Computed values

| Formula | Space group | Case | Theory | Remark | Ionization potential [eV] | experimental value |
|---|---|---|---|---|---|---|
| trigonal lithium niobate | - | (11-20) slab, 10.4 Å thin film | PBE | - | 6.7 | - |
| In2SeS | Pm | sheet, 2 layers | PBEsol+D3(BJ) | - | 5.9 | - |
| Bi2Te3 | R-3m | sheet, 2 layers | vdW-DF-cx | - | 5.1 | Bi2Te3 (R-3m): ionisation energy = 5.3 eV (photoemission threshold) |
| NiSn3O4 | - | sheet | PBE | doubtful | 4.8 | - |